DFT results

bare Ir(111), surface Ir atom (bonded to 9 Ir, and to F of the adsorbate; level with the adsorbate-free surface's top heavy atom; one of 2 alike) beside intact adsorbed TiF4, coverage 0.98 per nm² by r²SCAN+rVV10 => Ir-Ir bond length (min) 2.67 angstrom, longest Ir-Ir bond distance 2.79 angstrom, Ir(surface)-F(adsorbate) bond distance 2.12 angstrom